crystal  space group  system  method  long-wave refractive index by independent particles  long-wave birefringence by independent particles
La2Hf4O11 (lanthanum hafnium oxide)  Cm  gap: HSE06, wavelength: 589, thickness: 500  r²SCAN with independent particles and HSE06's gap, at long wavelengths  2.06  0.013
LiCoFeO3  C2/m  gap: HSE06, wavelength: 589, thickness: 500  r²SCAN+U with independent particles and HSE06's gap, at long wavelengths  2.20  0.073
Li3Mn2O5 (lithium manganese oxide)  P-1  gap: HSE06, wavelength: 589, thickness: 500  r²SCAN+U with independent particles and HSE06's gap, at long wavelengths  2.28  0.256
KCoO2 (potassium cobalt oxide)  I-42d  gap: own, wavelength: 589, thickness: 500  r²SCAN+U with independent particles and r²SCAN+U's gap, at long wavelengths  2.21  0.092